Computed values

r²SCAN+SOC predicts that a (110)-oriented V3Mo2Ru surface in P4/mmm (4.3 Å slab) has a surface energy σ of 2.9 J/m2.